compound & theory & mean segregation energy ΔE_seg per point defect [eV] & grain-boundary free volume [Å] \\
\hline
Cu Σ11(332) grain boundary with S at interstitial site 1 & PET-MAD (a learned potential) & 0.15 & 0.657 \\